Calculated properties

HSE gives InAgRb2F6 (Fm-3m, #225) a lowest zone-center optical phonon frequency (negative if imaginary) of -65.42 cm^-1.

r²SCAN gives Al5P2AsN2 (I-4m2, #119) (at p = 3 GPa) a lowest zone-center optical phonon frequency (negative if imaginary) of 83.60 cm^-1, a mean electronic dielectric constant ε∞ of 7.093 and a direction-averaged n(0) of 2.663.

r²SCAN gives Al4CO4 (Cmc21, #36) a lowest zone-center optical phonon frequency (negative if imaginary) of 158.4 cm^-1.

LDA predicts that Mg2Ca6O (Fm-3m, #225) has a lowest zone-center optical phonon frequency (negative if imaginary) of 40.27 cm^-1.